Compound; Space group; System; Method; Remark; Result
amorphous In-Ga-Zn-O (In:Ga:Zn = 1:3:2); -; "O atom (bonded to 1 In, 1 Ga and 1 Zn; 3.66 Å from the defect) at interstitial H (charge +1; as a hydroxyl; nearest metals Ga at 2.4 Å, Zn at 2.5 Å, Ga at 2.9 Å, In at 3.0 Å and In at 3.0 Å)"; LAK on r2SCAN geometries; "such values missed their lab check; a learned potential made the glass"; quadrupole coupling C_Q of ¹⁷O 4.71 MHz
CFCOH/Ru(0001); -; -; detailed balance with unit sticking on rev-vdW-DF2; this method missed its lab check on binding energies; "log10 of the desorption rate constant in s⁻¹ (200 °C) -28.3; log10 of the desorption rate constant in s⁻¹ (300 °C) -20.2; log10 of the desorption rate constant in s⁻¹ (400 °C) -14.6"
InGaZnO4 in the amorphous state; -; "Ga atom (bonded to 4 O; 3.30 Å from the defect) at an O vacancy holding two H (charge +2; as one H on metal and a hydroxyl; the missing O was bonded to 1 In, 1 Ga and 1 Zn; nearest metals Zn at 1.9 Å, Ga at 2.0 Å, In at 2.5 Å, Ga at 2.7 Å and Ga at 3.1 Å)"; HSE06 on r2SCAN geometries; "such values missed their lab check; a learned potential made the glass"; quadrupole coupling C_Q of ⁷¹Ga 13.9 MHz
bare Cu(111) surface; -; ordered monolayer of the carboxylic acid C13H26O2 (R-COOH → RCOO* + ½ H2, R = dodecyl), 4.55 molecules per nm², 1 per cell; r2SCAN+rVV10 on rev-vdW-DF2 geometries; not checked against measurements; "reaction energy per molecule (from the uncoated surface and the gas, negative if favourable) -1.76 eV; work function of the uncoated surface 4.94 eV"
4H-silicon carbide; P63mc; point defect Ni_{i}, 4H polytype, neutral; HSE06; from a small supercell, whose images affect the defect strongly; "distance from Ni to C (the 3 nearest C) 1.97 Å; stretching force constant between Ni and C (the 3 nearest C) 10.1 eV/Å²; distance from Ni to C (the 4th nearest C) 1.98 Å; stretching force constant between Ni and C (the 4th nearest C) 9.5 eV/Å²; distance from Ni to Si (the 6 nearest Si) 2.25 Å; stretching force constant between Ni and Si (the 6 nearest Si) 4.7 eV/Å²"
amorphous HfO2 with 6.7 OH/nm²; -; "reaction O-H* + HfCl4 → O-HfCl3* + HCl at a full inhibitor layer of (dimethylamino)trimethylsilane (bound by SiMe3(NMe2) + H* → SiC3H9* + C2H7N; 2.5 per nm²), less one molecule per cell,, 1.19 nm² cell, gas at 10 Pa"; transition-state theory on ωB97M-V//r2SCAN+rVV10; "not checked against measurements; from a constrained structure, not a true saddle; one patch of a glass that a learned potential made; other bonds change too; the products lie above the transition state; with estimated vibrations"; "log10 of the net rate per site in s⁻¹, ignoring competing reactions (150 °C) -6.9; log10 of the net rate per site in s⁻¹, ignoring competing reactions (250 °C) -3.1; log10 of the net rate per site in s⁻¹, ignoring competing reactions (350 °C) -0.5"
sapphire (alumina); -; point defect Na_{Al}, charge -2, no free-carrier scattering, 1e20 defects/cm³; HSE06 (partly with r2SCAN force constants) + T-matrix and Boltzmann transport; "the same calculation in r2SCAN missed its lab check on dopants that give free carriers; the defect's scattering is probably a little low"; "mean phonon-defect scattering rate (2 THz) 0.40 ns⁻¹; mean phonon-defect scattering rate (3 THz) 2.0 ns⁻¹; mean phonon-defect scattering rate (4 THz) 6.9 ns⁻¹; mean phonon-defect scattering rate (6 THz) 66 ns⁻¹; mean phonon-defect scattering rate (8 THz) 110 ns⁻¹; mean phonon-defect scattering rate (12 THz) 160 ns⁻¹"
NH3 adsorbed on Mo(110) precovered with 2.3 (Cp) per nm²; -; 1.75 nm² cell; RPBE//rev-vdW-DF2; "the same calculation in rev-vdW-DF2 missed its lab check on clean surfaces; the clean surface's cell may differ in width"; change in adsorption energy from the clean surface (positive if weaker) 0.53 eV
S adatom defect in free-standing monolayer MoTe2 (2H phase); -; -; HSE06; such sites, shapes and spins missed their lab check; "net spin moment (charge 0) 0.0 μB; distance from the S atom to its nearest neighbour, Te (charge 0) 2.26 Å; height of the S atom above the sheet's outer atomic plane (charge 0) 2.08 Å; Bader charge of the S atom (charge 0) -0.66 e; distance from the S atom to its nearest neighbour, Te (charge -1) 2.28 Å; height of the S atom above the sheet's outer atomic plane (charge -1) 2.03 Å"
p(2×2)-O/Ir(111) (0.25 ML, fcc hollow); -; "surface Ir atom (bonded to 9 Ir, and to Cl of the adsorbate; 1.2 Å below the adsorbate-free surface's top heavy atom; one of 2 alike) beside reacted SiHCl3 (split into Cl2Si (on Ir and O), H (on O) and Cl (on Ir)), coverage 0.98 per nm²"; r2SCAN ΔSCF on r2SCAN+rVV10 geometries; "its lab check passed, but had no case like this; other products may be lower"; "core-level Ir 4f7/2 binding energy (from the Fermi level, calibrated to one measured line) 60.50 eV; core-level Ir 4f7/2 binding-energy shift (relative to the substrate's own line) -0.31 eV; initial-state part of the Ir 4f7/2 shift (relative to the substrate's own line) -0.34 eV; final-state (screening) part of the Ir 4f7/2 shift (relative to the substrate's own line) 0.03 eV"
AlN(0001) with 0.75 ML NH2 + 0.25 ML NH3 on the surface Al atoms; -; reaction NH2* + Hacac → acac* + NH3 (Hacac = acetylacetone (enol)), 1.00 nm² cell, gas at 10 Pa; transition-state theory on HSE06-D3(BJ)//r2SCAN+rVV10; "r2SCAN+rVV10 missed its lab check on sticking probabilities; an upper limit; from a constrained structure, not a true saddle; the polar slab has an unscreened field; with estimated vibrations"; "log10 of the net rate per site in s⁻¹, ignoring competing reactions (150 °C) -39.5; log10 of the net rate per site in s⁻¹, ignoring competing reactions (250 °C) -31.9; log10 of the net rate per site in s⁻¹, ignoring competing reactions (350 °C) -26.8; log10 of the net rate per site in s⁻¹, ignoring competing reactions (450 °C) -23.0"
wurtzite-type AlN with erbium substituted on 25% of the cation sites; -; stress-free, one quasi-random Al36Er12N48 cell; r2SCAN+rVV10; -; "static permittivity perpendicular to c (at fixed strain) 9.39; static permittivity along c (at fixed strain) 11.92"